- TaN (tantalum nitride) (space group P-62m), V_Ta–Ar complex, most stable of the nonequivalent Ta vacancy sites: r²SCAN+rVV10 on rescaled r²SCAN geometries (remark: not checked against measurements; the small cell strains the interstitial, raising its energy; includes the vacancy's move to another kind of site) base-10 logarithm of the number of vacancies per host atom needed to bind half of the argon atoms at 100 °C -100.2, base-10 logarithm of the number of vacancies per host atom needed to bind half of the argon atoms at 400 °C -55.9, base-10 logarithm of the number of vacancies per host atom needed to bind half of the argon atoms at 800 °C -35.4
- IrO₂ (iridium oxide) (space group P4₂/mnm), V_O–Ar complex: r²SCAN+rVV10 on rescaled r²SCAN geometries (remark: not checked against measurements) base-10 logarithm of the number of vacancies per host atom needed to bind half of the argon atoms at 100 °C -57.4, base-10 logarithm of the number of vacancies per host atom needed to bind half of the argon atoms at 400 °C -32.2, base-10 logarithm of the number of vacancies per host atom needed to bind half of the argon atoms at 800 °C -20.5
- Al (aluminum) (space group Fm-3m), Ar bound to a monovacancy: r²SCAN+rVV10 on rescaled r²SCAN geometries (remark: not checked against measurements; the small cell strains the interstitial, raising its energy) base-10 logarithm of the number of vacancies per host atom needed to bind half of the argon atoms at 100 °C -51.0, base-10 logarithm of the number of vacancies per host atom needed to bind half of the argon atoms at 400 °C -27.8, base-10 logarithm of the number of vacancies per host atom needed to bind half of the argon atoms at 800 °C -17.1